Simulation summary

With PBEsol, we obtain for Hf2Pt2InSb (I-42d) a lowest zone-center optical phonon frequency (negative if imaginary) of 96.59 cm⁻¹. With MACE-MPA-0 (machine-learned potential), we obtain for RbTl4AgO2S (P4/mmm) a maximum zone-centre vibrational frequency of the computational cell of 487.1 cm⁻¹. Calculations on a (10-10)-oriented Sc3Ga surface (P6_3/mmc) (slab thickness = 10.7 Å) with PBEsol yield a specific surface energy of 1.45 J m-2. With MS-PBEl, we obtain for a (110)-oriented HfTi2C2N surface (I4mm) (slab thickness = 6.6 Å) (remark: doubtful: it includes the strain energy of another functional's geometry) a specific surface energy of 1.43 J m-2. With LDA, we obtain for a (11-20)-oriented Hf4GePN2 surface (P-6m2) (slab thickness = 8.2 Å) (remark: doubtful: it includes the strain energy of another functional's geometry) a specific surface energy of 2.19 J m-2. With HSE06, we obtain for the neutral oxygen vacancy (site 4 of 5) in La2BiO5 (P1) (supercell of 32 atoms) a mean outward NN displacement Δr around the defect of 0.168 Å and a maximum displacement of a host atom from its unrelaxed position of 0.823 Å. With MS0, we obtain for a gold-for-rhodium substitution (site 1 of 3) in La2Rh5B4 (Fmmm) (on 1 of 15 sublattice sites) a density of states within about 0.4 eV of the Fermi energy of 0.356 states/eV per atom. With HSEsol, we obtain for a neutral Mo-on-Ni antisite (site 3 of 3) in MoNi7 (P-6m2) (24-atom cell) a density of states within about 0.4 eV of the Fermi energy of 0.675 states/eV per atom. Calculations on a tellurium-for-boron substitution in V3B2 (P4/mbm) (on 1 of 12 sublattice sites) with LDA (remark: doubtful: it includes the strain energy of another functional's geometry) yield a substitutional energy of 6.00 eV. With HSE06, we obtain for a tellurium-for-selenium substitution in bismuth oxyselenide (Bi2O2Se) (I4/mmm) (dopant: Te, 20%) a unit cell dimension a of 3.898 Å, a lattice parameter c of 12.35 Å, an average distance from the dopant site to its 20 nearest neighbors of 3.580 Å and a ΔV_atom/V_atom of 1.992 %. With HSE06, we obtain for the (11-20) surface of RbPbTlBr6 (P312) (3.8 Å film) a calculated Eg of 3.13 eV. With r2SCAN, we obtain for a ruthenium-for-rhodium substitution in ScRh2NiB (P4/mmm) (on 1 of 12 sublattice sites) a unit cell dimension a of 4.100 Å, a lattice parameter c of 3.856 Å, an average distance from the dopant site to its 2 nearest neighbors of 2.046 Å and a ΔV_atom/V_atom of 0.007 %.